Q: What does DFT-r2SCAN give for an O atom (bonded to 1 In, 1 Ga and 2 Zn; 2.58 Å from the defect) at an O vacancy holding one H (charge -1; as H on metal; the missing O was bonded to 1 In, 1 Ga and 2 Zn; nearest metals Ga at 2.0 Å, In at 2.1 Å, Zn at 2.3 Å, Zn at 2.4 Å and In at 3.6 Å) in InGaZnO<sub>4</sub> in the amorphous phase (remark: such values missed their lab check; a learned potential made the glass; it may ionize in a larger cell; metals trap two of the electrons, and in HSE06 such forms are almost never as stable as charge +1)?
A: The oxygen-17 quadrupolar coupling C_Q is 2.80 MHz and the electric field gradient asymmetry parameter is 0.19.

Task: estimate the DFT-HSE06 result for the Si<sub>Hf</sub> defect in baddeleyite-type hafnium oxide (remark: the host's gap may be too narrow).
Answer: ε(0/-1) − E<sub>v</sub> 4.70 eV, E<sub>c</sub> − ε(0/-1) 0.99 eV, ε(-1/-2) − E<sub>v</sub> 5.02 eV and E<sub>c</sub> − ε(-1/-2) 0.67 eV

Q: What does HSE06 on r2SCAN geometries give for an O atom (bonded to 4 In; 3.27 Å from the defect) at interstitial H (charge -1; as a hydroxyl; nearest metals Ga at 2.5 Å, In at 2.6 Å, In at 2.8 Å, In at 2.9 Å and In at 3.0 Å) in amorphous indium-gallium oxide (1:1 In:Ga) (remark: such values missed their lab check; a learned potential made the glass; metals trap two of the electrons, and in HSE06 such forms are almost never as stable as charge +1; includes a lasting rearrangement of the glass)?
A: The oxygen-17 quadrupolar coupling C_Q is 2.36 MHz.

Task: estimate the r2SCAN+rVV10 result for antipolar Pbca ZrO<sub>2</sub> co-doped with 6.25% Al and 6.25% Gd on the cation sublattice and charge-compensated by 3.12% vacancies on the O sublattice (zero pressure, one Zr<sub>28</sub>Al<sub>2</sub>Gd<sub>2</sub>O<sub>62</sub> SQS).
Answer: effective coordination number (ECN) of O 3.3 and average bond length l<sub>av</sub> of O 2.127 Å

Q: What does HSE06 ΔSCF on r2SCAN+rVV10 geometries give for a Zr atom (in C7H12NOZr; bonded to O, N and 5 C, and to O of the surface) of the adsorbed product of the step O-Zr(C5H5)(NMe2)2* + H2O → O-Zr(C5H5)(NMe2)(OH)* + HNMe2 (earlier: ZrCp(NMe2)3 binds at O-H and loses NMe2 as HNMe2) on OH-terminated α-cristobalite SiO<sub>2</sub>(101) bearing 4.9 single Si–OH groups per square nanometer (at a coverage of 0.61/nm²) (remark: not checked against measurements; the product may have lower forms; less sure for a transition metal in a compound)?
A: The core-level Zr 3d5/2 binding-energy shift (relative to Zr bonded to 3 N and 5 C in gaseous ZrCp(NMe2)3) is 1.41 eV.

Q: What does DFT-r2SCAN give for φ-AgIn2 (I4/mcm) (remark: not checked against measurements)?
A: The percentage Ag s character of the projected density of states at the Fermi level is 5 %, the Ag p contribution to the projected density of states at the Fermi level is 3 %, the percentage Ag d character of the projected density of states at the Fermi level is 5 %, the percentage In s character of the projected density of states at the Fermi level is 18 %, the In p contribution to the projected density of states at the Fermi level is 69 % and the percentage In d character of the projected density of states at the Fermi level is 1 %.

Q: What does DFT-r2SCAN give for the Zn<sub>i</sub> defect in 2H-aluminum nitride (charge-neutral)?
A: The on-site spring constant k<sub>min</sub> of zinc in the most compliant direction is 10.6 eV/Å², the Zn self-force constant in the principal direction of intermediate stiffness is 12.2 eV/Å² and the on-site force constant of Zn along the stiffest direction is 26.9 eV/Å².

Q: What does transition-state theory on optB88-vdW//r2SCAN+rVV10 give for (diisopropylamino)silane adsorbed on a full inhibitor layer of aniline (bound by aniline → C6H6N* + ½ H2; 2.0 per nm²), less one molecule per cell, on clean (110) facet of W (surface cell area 1.48 nm², p = 10 Pa) (remark: not checked against measurements; with estimated vibrations)?
A: The log₁₀ of the equilibrium fractional surface coverage of the undissociated molecule at 250 °C, reactions excluded is 0.0.

Q: What does r2SCAN+rVV10 give for titanium-doped tetragonal-phase Hf<sub>0.5</sub>Zr<sub>0.5</sub>O<sub>2</sub> (P42/nmc), doping level 3.12% of cation sites (zero pressure, one Zr<sub>16</sub>Hf<sub>15</sub>TiO<sub>64</sub> SQS)?
A: The effective coordination number (ECN) of Ti is 4.1, the average bond length l<sub>av</sub> of Ti is 1.880 Å, the effective coordination number (ECN) of Hf is 6.6, the average bond length l<sub>av</sub> of Hf is 2.137 Å, the effective coordination number (ECN) of Zr is 6.7 and the average bond length l<sub>av</sub> of Zr is 2.152 Å.

Q: What does RPBE on r2SCAN geometries give for substitutional copper on an tantalum site in a-Ta<sub>39</sub>Al<sub>14</sub>N<sub>47</sub> (mean value over the sites sampled) (remark: not checked against measurements; a learned potential made the glass; some hops differ from the host atom's; sites were chosen for an easy hop of the host's atom)?
A: The binding energy to a neighboring Ta vacancy (positive = attractive) is -0.62 eV and the relative activation energy for vacancy hopping vs Ta (barrier difference less binding) is -0.47 eV.

Q: What does r2SCAN+rVV10 give for the reaction GeH2* → GeH* + H* (decomposition of an adsorbed fragment; the group's H moves to a surface Ge atom that is bonded to its site) bridging neighbouring atoms of two dimers in one row (Si and Si) on otherwise clean Si<sub>0.5</sub>Ge<sub>0.5</sub>(001)-(2×1) coherently strained to Si (−2.0% strain) (slab model with a 2.36 nm² lateral cell) (remark: one random arrangement of the alloy)?
A: The ZPVE correction to the activation barrier is -0.09 eV.

Q: What does r2SCAN+rVV10//rev-vdW-DF2 give for the reaction MoF* → Mo* + F* on Mo/N-terminated β-Mo2N(001) (remark: the same calculation in rev-vdW-DF2 missed its lab check)?
A: The forward barrier E<sub>a</sub>,fwd, referenced to the adsorbed reactant is 1.08 eV.

Q: What does r2SCAN+rVV10 give for Mo(110), with half a layer of O in threefold hollows (2×1)?
A: The workfunction is 5.17 eV.

Q: What does ωB97M-V//ωB97X-D3(BJ) give for dissociative electron attachment to gas-phase HfFCl<sub>2</sub> yielding Cl⁻ and HfFCl (remark: not checked against measurements)?
A: The thermochemical threshold E<sub>th</sub>(0 K) is 1.50 eV.

Q: What does optB88-vdW//rev-vdW-DF2 give for the reaction C2H5* → CH3* + CH2* on Cu(111) (remark: not checked against measurements)?
A: The reaction energy at infinite separation of the adsorbed species is 1.10 eV.

Q: What does rev-vdW-DF2 give for tetragonal Nb<sub>4</sub>N<sub>5</sub> (I4/m, tetragonal)?
A: The shortest Nb-Nb interatomic distance is 2.946 Å, the shortest N-N interatomic distance is 2.953 Å and the d<sub>min</sub>(N-Nb) is 2.083 Å.

Q: What does r2SCAN with HSE06 band edges give for Ag on Si's site in diamond cubic Si (Fd-3m) (in the growth that favours it most, with chemical potentials relative to the elements of 0 eV for Ag and 0 eV for Si) (remark: not checked against measurements)?
A: The formation energy E<sub>f</sub> of the defect with charge +1 for a Fermi level at the top of the valence band is 2.33 eV, the formation energy E<sub>f</sub> of the defect with charge 0 for a Fermi level at the top of the valence band is 2.75 eV, the formation energy E<sub>f</sub> of the defect with charge -1 for a Fermi level at the top of the valence band is 3.60 eV, the formation energy E<sub>f</sub> of the defect with charge -2 for a Fermi level at the top of the valence band is 4.86 eV, the formation energy E<sub>f</sub> of the defect with charge -3 for a Fermi level at the top of the valence band is 6.85 eV and the defect formation enthalpy with the Fermi energy at midgap is 2.75 eV.

Task: estimate the r2SCAN ΔSCF on HSE06 geometries result for a Hf atom (bonded to 5 O at 1.99 to 2.14 Å; 2.6 Å into the amorphous HfO2 from the SiO2/HfO2 interface nearest the channel's lower face) in a stack of Al-doped HfO<sub>2</sub>/SiO<sub>2</sub> bilayer on the Si(001) substrate (remark: atoms' shifts narrowly missed their lab check; one small model of the interface; a final state kept from drawing electrons into an empty level; the frozen core made Hf's shifts 21% too large in test molecules).
Answer: Hf 4f binding energy shift relative to the average inside the amorphous HfO<sub>2</sub> -0.12 eV

Q: What does B3LYP-D4/C-PCM give for the oxidation of the Si-Si bond in the silicon cluster model Si(SiH<sub>3</sub>)<sub>2</sub>(OH)-SiH<sub>3</sub> by H<sub>2</sub>SO<sub>5</sub> in aqueous solution (stepwise oxidation mechanism, with 3 additional explicit waters, etchant as a preformed complex at 1 M) (remark: this method missed its lab check)?
A: The Gibbs energy change at 25 °C on going from the structure at the foot of the ωB97M-V barrier to the one at its top is 85.8 kJ mol⁻¹.

Q: What does PBEsol ΔSCF on r2SCAN+rVV10 geometries give for a surface Si atom (bonded to 4 Ni and Si, and to C of the adsorbate; level with the adsorbate-free surface's top heavy atom) beside intact adsorbed acetylacetone (enol) on bare NiSi(010), in the setting Pnma, whose b is the shortest axis (coverage 0.89 per nm²) (remark: its lab check passed, but had no case like this; the thin slab distorts; the surface is metastable, as it has a lower form)?
A: The binding energy of the Si 2p3/2 photoemission line (zero at the Fermi level, calibrated using one measured line) is 99.59 eV and the E<sub>B</sub>(Si 2p3/2) − E<sub>B</sub>(substrate Si 2p3/2) is -0.18 eV.

Q: What does scalar-relativistic r2SCAN give for the phosphorus–potassium neutral-atom pair in isolation (lowest-energy spin-unrestricted solution found)?
A: The difference between the numbers of majority- and minority-spin electrons at 0.45 Å is 0.00, the difference between the numbers of majority- and minority-spin electrons at 0.5 Å is 0.00, the difference between the numbers of majority- and minority-spin electrons at 0.6 Å is 0.00, the difference between the numbers of majority- and minority-spin electrons at 0.7 Å is 2, the difference between the numbers of majority- and minority-spin electrons at 0.8 Å is 4 and the difference between the numbers of majority- and minority-spin electrons at 0.9 Å is 0.00.

Task: estimate the r2SCAN on r2SCAN+rVV10 geometries result for a surface O atom (bonded to H and Al, and to Si of the adsorbate; 0.2 Å below the adsorbate-free surface's top heavy atom) beside intact adsorbed SiH2Cl2 on non-crystalline Al<sub>2</sub>O<sub>3</sub> carrying 7.2 OH per nm² of surface (at a coverage of 0.90/nm²) (remark: one small patch, and a learned potential made the glass; the surface is metastable, as it has a lower form; a bond of the surface opens).
Answer: Bader effective charge of oxygen in the ground state -1.46 e and O Bader charge (core-hole state, incl. hole charge) -0.91 e

Q: What does r2SCAN+rVV10 give for the etch step *ZrF5 + HF(g) → *ZrF5-F + H (on 1 O) (HF splitting its H-F bond) on fluorinated monoclinic ZrO2(-111), with 18.0 F per nm² (simulation box with 1.33 nm² in-plane area) (remark: a surface atom is also pulled from its site; the surface is metastable, as it has a lower form)?
A: The calculated bandgap of the thin slab with surface states in the adsorbed-product configuration is 4.56 eV.

Task: estimate the DFT-r2SCAN result for ZrO<sub>2</sub> (Pca2₁) doped with Ti at 6.25% of the cation sublattice (biaxially strained (-2%) (001) film, single Zr<sub>30</sub>Ti<sub>2</sub>O<sub>64</sub> SQS, coherent polarization reversal through the tetragonal structure) (remark: not checked against measurements).
Answer: energy barrier to polarisation reversal, ΔE<sub>b</sub> 44.5 meV per formula unit, total energy change on polarization reversal with the dopant configuration frozen 2.7 meV per formula unit and P<sub>sp</sub> (half the switching charge along c) 59.3 μC/cm2

Task: estimate the PBEsol (partly with r2SCAN force constants) + T-matrix and Boltzmann transport result for Zn on Ga's site in wurtzite GaN (P63mc) (charge -1, no free-carrier scattering, 1e20 defects/cm³, averaged over directions) (remark: the same calculation in r2SCAN missed its lab check on dopants that give free carriers).
Answer: lattice thermal conductivity at room temperature with defect scattering from the mass difference only 223 W m-1 K-1

Task: estimate the ωB97M-V//r2SCAN+rVV10 result for WF<sub>6</sub> on the unpassivated (10-10) face of wurtzite ZnO (non-dissociative adsorption, θ = 0.75 nm⁻²) (remark: not checked against measurements; a bond of the surface opens).
Answer: adsorption energy E<sub>ads</sub> (negative = exothermic) -2.26 eV

Task: estimate the r2SCAN+rVV10 result for MoOF4 adsorbed on clean C54-TiSi<sub>2</sub>(001) (1.57 nm² of surface per supercell) (remark: not checked against measurements; a lower, reacted state exists; the slab has a lower form).
Answer: adsorption energy for molecular (undissociated) adsorption, negative if favourable -2.93 eV

Task: estimate the DFT-r2SCAN result for the H<sub>i</sub> defect in monoclinic ordered Hf<sub>0.5</sub>Zr<sub>0.5</sub>O<sub>2</sub> (Pc, monoclinic) (polar orthorhombic phase, Hf and Zr in alternate (001) planes, charge -1, C1 symmetry, atom: the defect's H, with 1 Zr, 2 Hf and 5 O as neighbours).
Answer: Einstein frequency along the stiffest axis (all other atoms fixed) 1551 cm-1, single-atom vibrational frequency along the axis of intermediate stiffness with all other atoms frozen 1279 cm-1 and single-atom vibrational frequency in the softest direction with all other atoms frozen 1060 cm-1

Q: What does rev-vdW-DF2 give for a 1T-SnS<sub>2</sub>-monolayer-supported Ni3 cluster (minimum-energy geometry found, adsorbate–surface reaction allowed) (remark: the same calculation in r2SCAN+rVV10 missed its lab check; an atom lies within the surface; it reacts with the surface, and a lower structure may well be missing; the program warned about an electronic state)?
A: The energy released per atom on forming the adsorbed cluster from free gas-phase atoms (positive if exothermic) is 4.65 eV.

Task: estimate the LAK ΔSCF on r2SCAN geometries result for the mean line of the regular O atoms 3 to 5.5 Å from the metal in the monoclinic HfO2(010) in a stack of (010)-oriented monoclinic HfO<sub>2</sub> between two (001)-oriented TiN electrodes (remark: one small model of the interface; the stack has a lower, rebuilt form; the oxide's binding energies are probably too high).
Answer: oxygen 1s photoelectron binding energy E<sub>b</sub> below the Fermi level, calibrated to one experimental reference line 531.37 eV

Q: What does PBEsol on r2SCAN+rVV10 geometries give for N on the O sublattice at the 180° domain boundary on (010) in polar orthorhombic ZrO<sub>2</sub> (Pca2_1, No. 29) (tetragonal mode in antiphase across the wall, in-register polar layers (Pbca-like), -1 charge state, defect position (0.25, 0.25, 0.25) in nonpolar parent cell units, O site of coordination number 4, one defect every 54 Å² of wall, wall motion via oxygen crossing the cation layer) (remark: not checked against measurements; uncorrected for its images' field, which can attract the wall)?
A: The activation energy for the domain wall to step through the defect (easier direction) is 0.666 eV, the ΔE‡ of the domain-wall step through the defect, harder direction is 0.670 eV, the overall migration barrier of the domain wall past the defect in the easier direction is 0.724 eV and the highest overall energy barrier for domain-wall motion past the defect in the harder direction is 0.727 eV.

Q: What does ωB97M(2)//PBE0-D3(BJ) give for gaseous Mo(NH2)4?
A: The energy of the triplet relative to the singlet is 40.6 kJ mol⁻¹.